First-principles data

## orthorhombic hafnium titanate (Pmn2_1, orthorhombic), 10 GPa
r2SCAN meta-GGA results
hole mass (harmonic mean over directions): 1.899 m_e

## monoclinic WSnO5 (Cc, monoclinic), 6 GPa
MS2 results
remark: doubtful
hole mass (harmonic mean over directions): 7.151 m_e

## rhombohedral ZnMgO2 (R-3m, rhombohedral), uniaxial strain ∥ [0001]: +2.4%, transverse dimensions constant
PBE+D3 results
hole mass (harmonic mean over directions): 1.082 m_e
energy relative to the unstrained cell: 4.994 meV/atom
uniaxial stress, positive in tension: 7.299 GPa

## hexagonal AlGaIn2O6 (P-6m2, hexagonal)
PBEsol+D3 results
hole mass (harmonic mean over directions): 1.706 m_e
shear modulus (Hill average): 79.49 GPa
Young's modulus (Hill average): 208.7 GPa
elastic constant C11: 273.4 GPa
elastic constant C12: 149.6 GPa

## monoclinic GeSi2O6 (C2, monoclinic), +3% (001) biaxial strain, out-of-plane dimension fixed
DFT (PBE) results
remark: doubtful
hole mass (harmonic mean over directions): 3.735 m_e

## rhombohedral SnTiMn2O6 (R3, rhombohedral)
DFT (PBE) results
hole mass (harmonic mean over directions): 2.580 m_e
largest spin moment on one atom: 4.354 μB

## trigonal SnSSe (P3m1, trigonal)
PBEsol+D3 results
hole mass (harmonic mean over directions): 0.578 m_e

## monoclinic hafnium trisulfide (P2_1/m, monoclinic), under biaxial strain of +3% in the (001) plane
DFT-LDA results
remark: doubtful
hole mass (harmonic mean over directions): 0.962 m_e

## orthorhombic sodium bismuth sulfide (Cmmm, orthorhombic)
DFT (PBE) results
remark: doubtful
hole mass (harmonic mean over directions): 1.548 m_e

## NaMnO2 (P2/c)
DFT (PBEsol) results
remark: doubtful
hole mass (harmonic mean over directions): 0.847 m_e

## monoclinic InScYN3 (C2/m, monoclinic), 8 GPa
r2SCAN meta-GGA results
hole mass (harmonic mean over directions): 0.580 m_e

## KAu3S2 (C2/m), -0.75% biaxial strain in the (001) plane
DFT (PBE) results
remark: doubtful
hole mass (harmonic mean over directions): 1.868 m_e